MN15-L run on ZnAl2Se2S2 (P2, no. 3) finished: conduction-band effective mass = 0.49 m0
DFT (PBEsol) run on BeAg2SiSe4 (I-4) finished: conduction-band effective mass = 0.14 m0
r2SCAN meta-GGA run on B3AlP2Sb2 (P3m1, no. 156) (remark: doubtful: the gap is so narrow that the bands may be inverted) finished: conduction-band effective mass = 0.33 m0
HSE06 hybrid DFT run on Cd3Mg5S6Se2 (P3m1) finished: conduction-band effective mass = 0.26 m0
DFT (PBEsol) run on Cu2YGaS4 (I-4) finished: conduction-band effective mass = 0.27 m0
BLYP run on Sc2Hf2O7 (C2/m, no. 12) finished: conduction-band effective mass = 1.91 m0
BEEF-vdW run on ZnSiN2 (I-42d, no. 122) finished: conduction-band effective mass = 0.32 m0
HISS+SOC run on Mg2Nb2O7 (C2/m, no. 12) finished: conduction-band effective mass = 2.02 m0
TASK run on CsRbNa2Se2 (P4mm) finished: conduction-band effective mass = 0.33 m0
r2SCAN meta-GGA run on HfTa2WO10 (P4mm, no. 99) finished: conduction-band effective mass = 1.02 m0
r2SCAN+D3(BJ) run on Ga6Se5S (Cm, no. 8) finished: conduction-band effective mass = 0.16 m0
DFT (PBEsol) run on CdHgZn2Se3Te (P1) finished: conduction-band effective mass = 0.04 m0
DFT (PBEsol) run on Pb7Se2Te5 (C2/m, no. 12) (remark: doubtful) finished: conduction-band effective mass = 0.12 m0
DFT (PBEsol) run on LuRhH6 (R-3m, no. 166) (remark: doubtful) finished: conduction-band effective mass = 0.50 m0
PBEsol+D3 run on In4Al4PAs7 (R3m, no. 160) finished: conduction-band effective mass = 0.06 m0
SG4 run on Bi2S2BrI (Pmm2, no. 25) finished: conduction-band effective mass = 0.20 m0
r2SCAN meta-GGA run on NaIrS2 (R-3m, no. 166) finished: conduction-band effective mass = 0.39 m0
DFT-LDA run on HfSe2Br2 (P-1, no. 2) finished: conduction-band effective mass = 0.99 m0
DFT (PBEsol) run on Cs2PtS2 (Immm, no. 71) (remark: doubtful) finished: conduction-band effective mass = 0.96 m0
mBEEF run on GaInAl2O6 (P-3m1, no. 164) finished: conduction-band effective mass = 0.31 m0
DFT (PBEsol) run on KRbI2BrCl (P1, no. 1) finished: conduction-band effective mass = 0.70 m0
DFT (PBEsol) run on CaSb2ZrO6 (R3, no. 146) finished: conduction-band effective mass = 0.77 m0
SOGGA run on IrGaS (Pmn21, no. 31) finished: conduction-band effective mass = 0.53 m0
r2SCAN meta-GGA run on In3AlAs2Sb2 (Pmm2, no. 25) (remark: doubtful: the gap is so narrow that the bands may be inverted) finished: conduction-band effective mass = 0.03 m0
mBEEF run on ScAl2CNO (R-3m, no. 166) finished: conduction-band effective mass = 0.93 m0
EV93 run on CsRbH2Te2 (Pm) (remark: doubtful) finished: conduction-band effective mass = 0.83 m0
DFT (PBEsol) run on CsIrO2 (P-3m1, no. 164) finished: conduction-band effective mass = 0.49 m0
TASK run on Zn4TaPN6 (Cm, no. 8) finished: conduction-band effective mass = 0.94 m0
DFT (PBEsol) run on HfZrCo2As2 (P-4m2) (remark: doubtful) finished: conduction-band effective mass = 0.79 m0
r2SCAN meta-GGA run on CdHg2ZnS4 (R3m, no. 160) finished: conduction-band effective mass = 0.08 m0
optB88-vdW run on Cs3TlF4 (R3m, no. 160) finished: conduction-band effective mass = 0.63 m0
SCAN+rVV10 run on Zr2TaNb5S12 (P1, no. 1) finished: conduction-band effective mass = 0.52 m0